| crystal | functional | remark | distance to the nearest Si atom (at its lowest site) [Å] | height above the clean surface's outermost atom (at its lowest site) [Å] | Bader charge (at its lowest site) [e] | magnitude of its Hirshfeld spin moment (at its lowest site) [μB] |
|---|---|---|---|---|---|---|
| one B atom adsorbed on bare NiSi(010) (Pnma, b < a and b < c) | r²SCAN+rVV10 | it lies within the top layers, so is no ordinary adatom; probably depends on the cell's size; the thin slab distorts; the surface is metastable, as it has a lower form | 2.00 | -0.29 | -0.78 | 0.00 |